DFT results

La2Pd3InGa4 [C222], Pb substituting for Ga (site 1 of 3), 1 in 12; SevenNet-0 (machine-learned potential) (remark: doubtful: it relaxed to a cell whose proportions differ from the given one's by over 8%); ΔE_sub 0.64 eV
SnAlV₆ [Pm-3], Si_Al, 1-in-4 replacement; GGA-PBEsol; ΔE_sub -1.51 eV